First-principles data

Formula	Symmetry	System	Theory	Remark	Result
InGaZnO4 quenched into the amorphous state at 3 K ps⁻¹	-	O atom (neighbours Zn at 2.03 Å (which has 3 O), In at 2.15 Å (6 O), In at 2.16 Å (6 O), In at 2.31 Å (6 O); 2.64 Å from the defect) at an O vacancy with one H 2.2 Å away (charge -1; as H on metal; the missing O was bonded to 2 Ga and 1 Zn; the metals nearest to the vacant site are Ga at 1.6 Å, Ga at 1.6 Å, Zn at 2.1 Å, Ga at 3.2 Å and Zn at 3.4 Å)	r2SCAN	such values missed their lab check; a learned potential made the glass; metals trap two of the electrons, and in HSE06 such forms are almost never as stable as charge +1; the sign means little, as η is near 1	¹⁷O NMR quadrupolar coupling parameter C_Q 1.93 MHz; quadrupolar asymmetry 0.91
B1 MgO	-	nitrogen–vacancy complex (N_O–Va_Mg), charge +1, spin 1, about Cs symmetry, nucleus: N with 1 O at 1.30 Å and 1 Mg at 2.17 Å, part of the defect and with the most spin	PBEsol on HSE06 geometries	-	¹⁴N Fermi contact hyperfine constant 30.2 MHz; ¹⁴N anisotropic hyperfine constant b (A∥ = a + 2b) -18.1 MHz; e²Qq/h (¹⁴N) 2.82 MHz; site spin magnetisation (Voronoi-cell integration) 1.283 electrons
GaN(0001) with an overlayer of Al2O3	-	O atom (bonded to 1 H at 0.97 Å and 2 Al at 1.81 to 2.01 Å; bonded to the added H; 2.9 Å into the amorphous Al2O3 from the interface at the Ga face (0001) of GaN) at interstitial H (charge +1; 2.6 Å into the amorphous Al2O3 from the interface at the Ga face (0001) of GaN) in a stack	HSE06 ΔSCF	atoms' shifts narrowly missed their lab check; one small model of the interface; the glass has partly ordered	O 1s CLS vs. the same atom with the defect absent 2.59 eV
HfSiO4	I4_1/amd	cadmium replacing silicon (Cd_Si), at the chemical-potential limit giving the lowest formation energy, Δμ(Cd) = -1.51 eV, Δμ(Si) = -7.1 eV (elemental references)	r²SCAN with HSE06 band edges	not converged with the cell's size; an unsure finite-size correction; not checked against measurements	E_form at the VBM (q = -4) 23.24 eV
amorphous InGaZnO_x (In/Ga/Zn molar ratio 10/1/1)	-	O atom (bonded to 3 In and 1 Zn at 2.01 to 2.20 Å), quenched, defect-free, sample ID 6	r2SCAN	such values missed their lab check; a learned potential made the glass	¹⁷O NMR quadrupolar coupling parameter C_Q 4.91 MHz; quadrupolar asymmetry 0.14
amorphous tin zinc oxide (Sn:Zn = 1:1 in atomic ratio) with interstitial hydrogen	-	-	HSE06 (relaxed in HSE06)	a learned potential made the glass; not checked against measurements; the RPA puts such levels lower in energy; some of its traps are shallow in r2SCAN, and may ionise in a larger cell	sample-to-sample standard deviation of the +1/-1 charge-state transition level, between the ground-state sites of each charge 0.22 eV
OH adsorbed on bare TaC(100)	-	coverage 0.78 per nm², intact	rev-vdW-DF2	-	closest bonding distance of adsorbate O to surface Ta 1.94 Å
m-ZrO2	-	strontium–vacancy complex (Sr_Zr–Va_O), charge 0, on the O site with 3 Zr at 2.05 to 2.16 Å, atom: O with 2 Zr at 1.96 to 2.07 Å and 1 Sr at 2.28 Å, 2.3 Å from the defect	r²SCAN ΔSCF	such values missed their lab check	O 1s core-level shift relative to the same site in the perfect crystal -0.59 eV; ΔEB(O 1s) relative to the perfect-crystal O site average -0.82 eV; initial-state term of ΔEB(O 1s) (defective minus perfect crystal, same site) -0.65 eV; final-state relaxation contribution to the O 1s BE shift from the perfect-lattice value at the same site 0.06 eV
hydroxyl-covered (0001) face of alpha-Al2O3 with 15.3 bridged OH groups/nm²	-	band of the O-H stretch of hydrogen-bonded OH bonded to two Al (one mode per cell) at the reacting site after the step O-H* + Ru(EtCp)2 → O-Ru(EtCp)* + EtCpH, supercell cross-section 1.4 nm²	PBEsol	not checked against measurements; the product may have lower forms; rough, from few k-points	in-plane IR intensity per cell (x + y) 750 km/mol
reaction HfF* → Hf* + F* on Si-terminated HfSi(210) (axes b < c < a)	-	-	optB88-vdW//rev-vdW-DF2	the same calculation in rev-vdW-DF2 missed its lab check	barrier height from the adsorbed reactant to the transition state 1.44 eV
O vacancy with 2 N in place of 2 O beside it near the interface of amorphous SiO2 on β-Ga2O3(-201)	-	site 1.0 Å deep in the β-Ga2O3 layer from interface 1	r2SCAN	one site in one model; the defect moves or rebonds away from this site; includes a wider rearrangement of the stack; the same calculation in HSE06 missed its lab check	(+1/0) defect level above EV of β-Ga2O3 1.52 eV
Si adatom on free-standing phosphorene	-	-	r²SCAN+rVV10	such values missed their lab check	(+/0) level relative to the valence band maximum -0.10 eV; (+/0) level's depth below the conduction band minimum 1.13 eV; ε(+1/0) vs. vacuum -5.29 eV
luzonite Ga3AlAs4	P-43m	C on As's site, an ordered alloy	DD-RSH-CAM	this method missed its lab check	maximum stable charge state, q_max 0.00 e; lowest stable charge state q -1 e
NbN	P-6m2	indium diffusing by the vacancy mechanism, substitutional on the Nb site, paired with V_Nb	RPBE on r²SCAN geometries	the same calculation in r2SCAN missed its lab check	activation energy of diffusion at a fixed vacancy concentration 2.47 eV
wurtzite ZnO	-	gallium–nitrogen complex (Ga_Zn–N_O), charge 0, Cs symmetry, local vibrational mode: the highest of 4, mainly a stretch of Ga-N	r2SCAN	its lab check passed, but had no case like this	change in harmonic vibrational frequency on ¹⁵N labelling of the ¹⁴N atom of the defect -21.6 1/cm
hydroxylated β-Ga2O3(010), with 5.8 terminal OH and 5.8 bridging OH per nm²	-	reaction O-H* + Ti(OiPr)4 → O-Ti(OiPr)3* + iPrOH (first ligand exchange), 1.37 nm² cell	ωB97M-V//r²SCAN+rVV10	not checked against measurements	adsorption energy of the reactant before it reacts (negative values mean binding) -1.95 eV; reaction energy after desorption of the gaseous product, relative to the separated reactants -0.48 eV; reaction energy from separated reactants to separated products, best site found -2.08 eV; energy change from separated reactants to products still adsorbed on the surface -1.95 eV; desorption energy of the gas-phase product 1.47 eV